First-principles data

* Pt (platinum) (Fm$\bar{3}$m, no. 225), one fluorine atom captured by a single vacancy, F next to 12 Pt, including the vacancy's formation, F taken from F2 gas: r2SCAN (remark: not checked against measurements; run without spin, though r2SCAN would give the crystal moments) solution energy (without zero-point energy) 0.27 eV, solution energy (with zero-point energy) 0.26 eV
* α-cristobalite SiO$_2$ (101) with silanol number α$_{OH}$ = 4.9 nm⁻² (single silanols), O atom (in C3H11HfO6Ti; bonded to C and Ti; one of 2 alike) of the adsorbed product of the step Hf-O-H* + Ti(OMe)4 → Hf-O-Ti(OMe)3* + MeOH (earlier: HfCl4 binds at O-H and loses Cl as HCl, then H2O replaces the grafted group's Cl with OH, releasing HCl (three times)), coverage 0.61 per nm²: r2SCAN+rVV10 (remark: the product may have lower forms) bond length O-C 1.40 Å, bond length O-Ti 1.79 Å, height above the adsorbate-free surface's top heavy atom 3.9 Å
* a-Al$_2$O$_3$ slab with 7.2 surface OH per nm², (cyclopentadienyl)trimethoxohafnium adsorbed, 1.11 nm² cell: optB88-vdW//r2SCAN+rVV10 (remark: not checked against measurements; one patch of a glass that a learned potential made; the slab has a lower form) molecular adsorption energy (negative if bound) -1.97 eV
* Al on Mo's site in a stack of monoclinic HfO2(010) between Mo(110) electrodes with 5.6 more O per nm², in the electrode's outer plane at interface 1, at a site bonded to 9 Mo + 2 O, 9.4×10¹³ per cm²: r2SCAN (remark: one site in one model) length of the Al atom's shortest bond, to O 1.88 Å, Bader charge of the Al atom 1.68 e